Computed values

At the PBEsol level, GdCo$_2$Ge$_2$ (I4/mmm, no. 139) (+1.5% shear deformation between [001] and [100]) shows an avg. NN distance r$_{NN}$ of 2.449 Å, a shortest Gd nearest-neighbour distance of 3.037 Å and a longest Gd–X distance (X = first-shell neighbor) of 3.218 Å.

At the HSE06 level, Na$_6$CrFeSi$_2$C$_2$O$_{14}$ (Pm, no. 6) (+1.5% shear deformation between [010] and [100]) (remark: not the ground state) shows an avg. NN distance r$_{NN}$ of 1.693 Å, a shortest C nearest-neighbour distance of 1.262 Å and a longest C–X distance (X = first-shell neighbor) of 1.290 Å.